{"formula": "MgTiRhIn intermetallic", "sg": "No. 99", "xc": "r²SCAN", "C11 [GPa]": 193, "C12 [GPa]": 45.5, "C13 [GPa]": 68.1, "C33 [GPa]": 99.4, "C44 [GPa]": 56.3, "C66 [GPa]": 61.8}
{"formula": "BaMg11Pd intermetallic", "sg": "No. 12", "xc": "r²SCAN", "C44 [GPa]": 37.2, "C55 [GPa]": 17.5, "C66 [GPa]": 8.1, "C15 [GPa]": 0.1, "C25 [GPa]": -8.2, "C35 [GPa]": 2.1}